crystal & space group & case & functional & remark & result \\
\hline
ScAuZnIn & F-43m & Cu substituting for Zn, 1 in 8 & r2SCAN & - & ΔE$_{sub}$ -0.2 eV \\
YbHgSn & P63mc & (11-20) surface, 7.2 Å film & HSE06 & doubtful & calculated electronic band gap 0.2 eV \\
CeCoIrB$_{2}$C & No. 22 & - & PBEsol & - & calculated electronic band gap 0.0 eV \\
Na2SnF6 & P-31m & Hg substituting for Na, 1 in 6 & HSE06 & - & calculated largest energy gap near the Fermi level 3.624 eV; calculated HOMO-LUMO gap 0.813 eV; total spin moment m$_{s}$ of the cell 1 μ_B; largest atomic spin magnetic moment 0.507 μ_B \\